gas-phase release of a singly charged fluorine cation from IrF₂⁺ to form IrF by ωB97M-V//ωB97X-D3(BJ) (remark: not checked against measurements) -> dissociation energy at 0 K 11.64 eV
gas-phase release of a singly charged bromine cation from SnFBr⁺ to form SnF by ωB97M-V//ωB97X-D3(BJ) (remark: not checked against measurements) -> dissociation energy at 0 K 5.00 eV